Calculated properties

compound  symmetry  functional  remark  enthalpy of mixing ΔH<sub>mix</sub> from the Fm-3m end members NbCo<sub>2</sub>Al and TaCo<sub>2</sub>Al [meV atom⁻¹]
tetragonal ordered Ta<sub>0.5</sub>Nb<sub>0.5</sub>Co<sub>2</sub>Al  P4/mmm, no. 123  optPBE-vdW  doubtful: it includes the strain energy of another functional's geometry  -0.325